Computed values

Q: What does SCAN give for Ga$_2$Y (No. 191)?
A: The N(E) within ~0.4 eV of E$_F$ is 0.394 states/eV per atom.

Task: estimate the r²SCAN+rVV10 result for I substituting for Te in Y4As3Te (Pmmm) (1 in 4).
Answer: N(E) within ~0.4 eV of E$_F$ 0.257 states/eV per atom

Task: estimate the DFT-r2SCAN result for Al$_{11}$Ti$_5$ (No. 25).
Answer: N(E) within ~0.4 eV of E$_F$ 0.625 states/eV per atom

Q: What does DFT-r2SCAN give for Ag$_3$CuSc$_2$ (No. 99)?
A: The N(E) within ~0.4 eV of E$_F$ is 0.365 states/eV per atom.

Q: What does DFT-r2SCAN give for a neutral sulfur-on-nickel antisite defect (site 1 of 2) in GaNi$_2$S$_3$ (No. 9) (supercell size: 36 atoms)?
A: The N(E) within ~0.4 eV of E$_F$ is 0.679 states/eV per atom.

Task: estimate the SCAN result for A15 PtNb$_3$ (No. 223).
Answer: N(E) within ~0.4 eV of E$_F$ 1.052 states/eV per atom

Task: estimate the BEEF-vdW result for a neutral Zr-on-Nb antisite (site 1 of 2) in ZrNb3C4 (R-3m) (32-atom cell).
Answer: N(E) within ~0.4 eV of E$_F$ 0.334 states/eV per atom

Q: What does DFT (LDA) give for a zirconium atom occupying a calcium lattice site in ordered Ba$_{0.5}$Ca$_{0.5}$Au (No. 123) (site fraction 1/8)?
A: The N(E) within ~0.4 eV of E$_F$ is 0.686 states/eV per atom.